Calculated properties

B3LYP-D4/C-PCM with 12 explicit outer waters run on aqueous-phase [Ce(C₄H₅O₆)(H₂O)₆]2+, square antiprismatic, doublet, ligand bound by 1 alcohol OH and 1 carboxyl O, protonated at alcohol O, carboxyl O and coordinated alcohol O; ligand, in any protonation state: L-tartrate finished: ⟨r(Ce–O_carboxyl)⟩ = 2.465 Å, mean d(Ce–OH, alcohol) = 2.552 Å, mean Ce–O(aqua) distance = 2.587 Å, number of hydrogen bonds donated to outer-sphere water molecules = 13, number of solute–outer water hydrogen bonds with the solute as acceptor = 7